First-principles data

Within r²SCAN+rVV10, the rubidium lithium tungsten sulfide RbLiWS₄ (P2₁/m) is found to have a shortest W–S bond length of 2.18 Å, a shortest Li–S bond length of 2.45 Å and a shortest Rb–S bond length of 3.31 Å.
KRh₂SbP (I4mm) was studied in r2SCAN, where its average volume per atom equals 22.7 A^3/atom.